{"compound": "CaFe2Si4O12", "space_group": "C2", "method": "WC", "remark": "not the ground state", "largest spin moment on one atom [μB]": 4.049}
{"compound": "Ti2S3Te", "space_group": "P3m1", "method": "rev-vdW-DF2", "density of states within about 0.4 eV of the Fermi level [states/eV per atom]": 0.645}